First-principles data

| Compound | System | Theory | Remark | Barrier for 10 Å migration out of its deepest site [eV] |
|---|---|---|---|---|
| extra Mg atom in organosilicate low-k glass (SiCOH) with one methyl group bonded to each Si | net charge +2, mean of the cells | r2SCAN+rVV10 on r2SCAN geometries | not checked against measurements; the glass is a bond-switching model | 2.17 |